Simulation summary

[DFT (PBE)] PtNiGeSi, (010) film, about 12 Å thick, with Pd for the outermost Pt: N(EF) = 0.511 states/eV per atom
[PBE+D3(BJ)] tantalum disulphide (TaS₂) (R-3m), 2D form, 2 layers: N(EF) = 0.481 states/eV per atom
[r2SCAN+rVV10] CuNi₂I₆ (C2/m), 2D form, 2 layers (remark: not the ground state): N(EF) = 0.539 states/eV per atom, spin polarisation in the vicinity of the Fermi level = 7.43 %, largest atomic spin magnetic moment = 1.365 μB
[DFT-LDA] ordered Cs₀.₂K₀.₈ (C2/m), (010) face, 7.4 Å film: N(EF) = 0.777 states/eV per atom
[BLYP] lutetium monosulfide (LuS) (P6₃/mmc), (10-10) face, 18.8 Å film (remark: doubtful): N(EF) = 0.678 states/eV per atom
[DFT (PBEsol)] α-moly disilicide (I4/mmm), (110) face, 13.5 Å film: N(EF) = 0.316 states/eV per atom
[DFT (PBE)] HfMoP₂ (Imm2): N(EF) = 0.149 states/eV per atom
[revPBE] TaMoCN (P3m1), (11-20) face, 8.8 Å film (remark: doubtful): N(EF) = 0.335 states/eV per atom
[DFT-LDA] ordered NiGe₀.₅Si₀.₅ (P2₁/m), (001) face, 17.3 Å film: N(EF) = 0.341 states/eV per atom
[DFT (PBEsol)] AlBP₂ (Cm), (010) face, 8.3 Å film: N(EF) = 0.361 states/eV per atom
[DFT (PBE)] Mn₃Pt (P6₃/mmc), (0001) face, 7.9 Å film (remark: doubtful): N(EF) = 0.535 states/eV per atom
[rVV10] SnCuO₂ (P4mm), 2D form, 3 layers (remark: doubtful): N(EF) = 0.262 states/eV per atom
[r2SCAN meta-GGA] β-tin-type InSb (I-4m2): N(EF) = 0.386 states/eV per atom, mean Fermi velocity ⟨vF⟩ = 12.35 10⁵ m/s
[DFT (PBE)] AgSe (C2/c), (010) face, 8.2 Å film: N(EF) = 0.660 states/eV per atom
[r2SCAN meta-GGA] LuZrAu4 (C2/m), (100) surface, 13.3 Å film: N(EF) = 0.538 states/eV per atom
[optB88-vdW] rock-salt aluminium arsenide, (110) face, 13.0 Å film: N(EF) = 0.246 states/eV per atom
[DFT (PBE)] fluorite-type cobalt disilicide, (111) face, 12.4 Å film: N(EF) = 0.585 states/eV per atom
[r2SCAN meta-GGA] awaruite (FeNi₃): N(EF) = 0.620 states/eV per atom, mean Fermi velocity ⟨vF⟩ = 3.854 10⁵ m/s, spin polarisation in the vicinity of the Fermi level = -59.05 %, largest atomic spin magnetic moment = 3.160 μB [measured: ordered moment = 3.1 μB (single crystal, for Fe, 300 K, atomically ordered, neutron scattering)]
[DFT-LDA] fluorite-type nickel disilicide, (111) face, 9.3 Å film: N(EF) = 0.297 states/eV per atom
[DFT (PBEsol)] rock-salt titanium(III) nitride (Fm-3m), (110) face, 8.9 Å film: N(EF) = 0.374 states/eV per atom
[DFT (PBE)] Li2AgGe (R-3m), (0001) surface, 14.4 Å film: N(EF) = 0.151 states/eV per atom
[DFT-LDA] molybdenum mononitride (MoN), (11-20) slab, about 7 Å thick: N(EF) = 0.777 states/eV per atom
[DFT-LDA] Ni2O3 (R-3c), (0001) surface, 8.8 Å film: N(EF) = 0.351 states/eV per atom, spin polarisation in the vicinity of the Fermi level = 13.10 %, largest atomic spin magnetic moment = 1.309 μB
[DFT (PBEsol)] W₂Re, (001) slab, about 13 Å thick ({110} on the underlying cubic axes), with Mo for the outermost W: N(EF) = 0.967 states/eV per atom
[r2SCAN meta-GGA] PtCu5 (C2/m), (100) surface, 12.9 Å film: N(EF) = 0.327 states/eV per atom
[DFT (PBE)] wolfram (W) (Im-3m), (111) face, 4.6 Å film (remark: doubtful): N(EF) = 0.613 states/eV per atom
[DFT (PBEsol)] RhCo (Amm2): N(EF) = 1.408 states/eV per atom, spin polarisation in the vicinity of the Fermi level = -11.40 %, largest atomic spin magnetic moment = 1.722 μB
[r2SCAN meta-GGA] TiGe (P63/mmc), (0001) surface, 12.7 Å film: N(EF) = 0.235 states/eV per atom
[r2SCAN meta-GGA] TaMo (Cmmm), (100) surface, 8.1 Å film (remark: doubtful): N(EF) = 1.148 states/eV per atom
[DFT-LDA] ZrTiSe4 (P2/m), sheet, 3 layers: N(EF) = 0.182 states/eV per atom
[r2SCAN+D3(BJ)-ATM] WGeSi (I4mm), (110) face, 9.3 Å film: N(EF) = 0.529 states/eV per atom
[PW91] Zr₂CN (P4/mmm): N(EF) = 0.246 states/eV per atom, mean Fermi velocity ⟨vF⟩ = 8.090 10⁵ m/s